{"compound": "Ca1 Ni3 O6", "space_group": "No. 12", "system": "face: (0 0 1)", "method": "PET-OMat, on slabs that it relaxed and DFT didn't", "weighted surface energy of the Wulff shape (slabs relaxed by MLIP only) [J/m2]": 0.60, "area fraction of the dominant facet family in the Wulff shape (slabs relaxed by MLIP only) [%]": 65, "flatness of the Wulff polyhedron from surface slabs optimised solely by an ML potential": 1.01, "Wulff shape elongation (slabs relaxed with an MLIP only)": 1.15, "equilibrium morphology sphericity from slabs optimized solely with a machine learning force field": 0.81, "fraction of the equilibrium crystal shape covered by {001} facets, from slabs relaxed only with a machine-learned potential [%]": 0.0}
{"compound": "Ca1 H2 O4 Si1", "space_group": "No. 9", "method": "PET-OMat, on slabs that it relaxed and DFT didn't", "weighted surface energy of the Wulff shape (slabs relaxed by MLIP only) [J/m2]": 0.55, "area fraction of the dominant facet family in the Wulff shape (slabs relaxed by MLIP only) [%]": 28, "flatness of the Wulff polyhedron from surface slabs optimised solely by an ML potential": 1.66, "Wulff shape elongation (slabs relaxed with an MLIP only)": 1.03, "equilibrium morphology sphericity from slabs optimized solely with a machine learning force field": 0.88}
{"compound": "diamond cubic Si", "space_group": "Fd-3m", "method": "PET-OMat, on slabs that it relaxed and DFT didn't", "weighted surface energy of the Wulff shape (slabs relaxed by MLIP only) [J/m2]": 1.38, "area fraction of the dominant facet family in the Wulff shape (slabs relaxed by MLIP only) [%]": 48, "flatness of the Wulff polyhedron from surface slabs optimised solely by an ML potential": 1, "Wulff shape elongation (slabs relaxed with an MLIP only)": 1, "equilibrium morphology sphericity from slabs optimized solely with a machine learning force field": 0.97}
{"compound": "zinc-blende GeSi", "method": "PET-OMat, on slabs that it relaxed and DFT didn't", "weighted surface energy of the Wulff shape (slabs relaxed by MLIP only) [J/m2]": 1.16, "area fraction of the dominant facet family in the Wulff shape (slabs relaxed by MLIP only) [%]": 42, "flatness of the Wulff polyhedron from surface slabs optimised solely by an ML potential": 1, "Wulff shape elongation (slabs relaxed with an MLIP only)": 1, "equilibrium morphology sphericity from slabs optimized solely with a machine learning force field": 0.98}